crystal, case, functional, remark, E − E_mono [meV per formula unit]
"antipolar orthorhombic (Pbca) ZrO2 with Si on 12.5% of the cation sites, with the dopants filling adjacent cation planes in turn, normal to the polar phase's c axis", "variable-cell relaxation to zero stress, Zr28Si4O64 supercell", HSE06 on r2SCAN+rVV10 geometries, not checked against measurements; the monoclinic phase is strongly distorted, 95.6
tetragonal (P42/nmc) ZrO2 with Ge on 18.8% of the cation sites, "stress-free, one quasi-random Zr26Ge6O64 cell", LDA, the same calculation in r2SCAN+rVV10 missed its lab check; the monoclinic phase is strongly distorted, -28.6
antipolar orthorhombic (Pbca) ZrO2 with C on 12.5% of the cation sites, "stress-free, one quasi-random Zr28C4O64 cell", r2SCAN, not checked against measurements, 65.4
"germanium-doped HfO2, antipolar orthorhombic phase (Pbca), dopant concentration 25% of cation sites", "zero external stress, random alloy modelled by one Hf24Ge8O64 SQS", HSE06 on r2SCAN+rVV10 geometries, not checked against measurements; the monoclinic phase is strongly distorted, 146.7